Computed values

r²SCAN+SOC gives Ti₄TaC₅ (I4/m) (external pressure of 15 GPa) a DOS near E_F (about ±0.2 eV) of 0.192 states/eV per atom.
r²SCAN gives YSc2InC (P4/mmm) a DOS near E_F (about ±0.2 eV) of 0.137 states/eV per atom, an isotropic shear modulus μ (Hill approximation) of 80.14 GPa, an E_Hill of 188.0 GPa, an elastic stiffness coefficient c11 of 202.9 GPa, an elastic stiffness coefficient c12 of 54.03 GPa and an elastic stiffness coefficient c13 of 33.25 GPa.
MS0 gives W₆PtRh (P4/mmm) (+2% strain along [001], no Poisson relaxation) a DOS near E_F (about ±0.2 eV) of 0.864 states/eV per atom.
HSE06 predicts that Sc₄PdPt₂Ga (R3̄m) (+0.75% strain applied along the [0001] axis) has a DOS near E_F (about ±0.2 eV) of 0.468 states/eV per atom, a strain energy of 0.506 meV per atom and a σ (uniaxial, tension positive) of 1.119 GPa.
LAK gives Co₂Al₂Sn (P3̄m1) a DOS near E_F (about ±0.2 eV) of 0.683 states/eV per atom.
PBEsol gives Ag₂In₃Sn (C2/m) a DOS near E_F (about ±0.2 eV) of 0.411 states/eV per atom.
WC gives PdPt₂Al (P4/mmm) a DOS near E_F (about ±0.2 eV) of 0.750 states/eV per atom and a mean Fermi velocity ⟨v_F⟩ of 3.818 10⁵ m/s.
PBEsol gives Sn3Si6C (Imm2) (+1% biaxial strain in the (001) plane, other dimensions held) (remark: doubtful: the k-mesh, or the interpolation on it, may be too coarse) a DOS near E_F (about ±0.2 eV) of 0.133 states/eV per atom.
PBEsol gives SrAg₃Al₂ (P6/mmm) a DOS near E_F (about ±0.2 eV) of 0.483 states/eV per atom, an isotropic shear modulus μ (Hill approximation) of 30.68 GPa, an E_Hill of 81.23 GPa, an elastic stiffness coefficient c11 of 103.2 GPa, an elastic stiffness coefficient c12 of 57.99 GPa and an elastic stiffness coefficient c13 of 59.89 GPa.
SCAN+rVV10 predicts that Pd₈Al (I4/mmm) has a DOS near E_F (about ±0.2 eV) of 1.040 states/eV per atom.
TPSS gives Pb2MoO4 (I4/mmm) a DOS near E_F (about ±0.2 eV) of 0.383 states/eV per atom.
HSE06 gives MgLaCo₂Sb₂ (P3̄m1) a DOS near E_F (about ±0.2 eV) of 0.415 states/eV per atom.
AM05 gives Ta₂Ni₂Au (P4/mbm) a DOS near E_F (about ±0.2 eV) of 0.904 states/eV per atom.
PBEsol gives In2CoNiSn2 (R3m) (+1.6% biaxial strain in the (11-20) plane, other dimensions held) a DOS near E_F (about ±0.2 eV) of 0.602 states/eV per atom, a strain energy of 6.554 meV per atom and an average in-plane stress (tensile positive) of 3.368 GPa.
revTPSS predicts that Sr₂CuPd₃P₄ (P4̄m2) has a DOS near E_F (about ±0.2 eV) of 0.355 states/eV per atom.
PBEsol predicts that ZrAl3-type Pd3In (I4/mmm) (+1% biaxial strain in the (001) plane, other dimensions held) (remark: doubtful: the average over energy may be far from the value at the Fermi level itself, and can even change the other way) has a DOS near E_F (about ±0.2 eV) of 0.503 states/eV per atom.
PBEsol predicts that ScCdGa (P6̄m2) has a DOS near E_F (about ±0.2 eV) of 0.657 states/eV per atom and a mean Fermi velocity ⟨v_F⟩ of 4.656 10⁵ m/s.
r²SCAN predicts that Ba₂TiNbO₆ (P4/mmm) has a DOS near E_F (about ±0.2 eV) of 0.213 states/eV per atom.
HSE06 gives Ta₄Ru (I4/m) a DOS near E_F (about ±0.2 eV) of 0.483 states/eV per atom, an isotropic shear modulus μ (Hill approximation) of 87.96 GPa, an E_Hill of 234.6 GPa, an elastic stiffness coefficient c11 of 327.7 GPa, an elastic stiffness coefficient c12 of 173.9 GPa and an elastic stiffness coefficient c13 of 189.2 GPa.
LDA gives CoPtAs (P4/nmm) a DOS near E_F (about ±0.2 eV) of 0.295 states/eV per atom.
HSE06 predicts that BaMgAg₅P₂ (P4/mmm) (remark: doubtful) has a DOS near E_F (about ±0.2 eV) of 0.194 states/eV per atom.
r²SCAN predicts that AuVO₂ (R3̄m) (external pressure of 15 GPa) has a DOS near E_F (about ±0.2 eV) of 0.624 states/eV per atom and a mean Fermi velocity ⟨v_F⟩ of 3.210 10⁵ m/s.
mBEEF predicts that SnHg₂STe₂ (P3̄m1) has a DOS near E_F (about ±0.2 eV) of 0.294 states/eV per atom.
PBEsol gives ReRu3Co2 (Amm2) (on the lattice of MnRu3Co2) a DOS near E_F (about ±0.2 eV) of 0.911 states/eV per atom.
rMS-RPBEl predicts that YAg4In (Cmmm) has a DOS near E_F (about ±0.2 eV) of 0.448 states/eV per atom.
PBEsol gives Pd5PbAs (P4/mmm) (-2.4% biaxial strain in the (001) plane) (remark: doubtful) a DOS near E_F (about ±0.2 eV) of 0.344 states/eV per atom and a strain energy of 13.35 meV per atom.
rev-vdW-DF2 gives V2S3Se (P3m1) (on the lattice of Cr2S3Se) a DOS near E_F (about ±0.2 eV) of 0.790 states/eV per atom, a spin polarization near the Fermi level of -3.47 % and a maximum site-projected spin moment of 0.504 μB.
PBEsol gives Ir₃Rh₅ (P4/mmm) a DOS near E_F (about ±0.2 eV) of 1.089 states/eV per atom.
LAK gives PdAs₂O₆ (P3̄1m) (+0.5% isotropic strain within the (101̄0) plane) a DOS near E_F (about ±0.2 eV) of 0.453 states/eV per atom.
LDA gives LaScCu₂Ni₂ (P3̄m1) a DOS near E_F (about ±0.2 eV) of 0.644 states/eV per atom.
HSE06 gives Ag₅Au₂ (I4/mmm) ((100) biaxial strain, ε_∥ = +2%, ε_⊥ = 0) (remark: doubtful: the k-mesh, or the interpolation on it, may be too coarse) a DOS near E_F (about ±0.2 eV) of 0.198 states/eV per atom.
PBEsol gives TiMoAlC (P3̄m1) a DOS near E_F (about ±0.2 eV) of 0.303 states/eV per atom.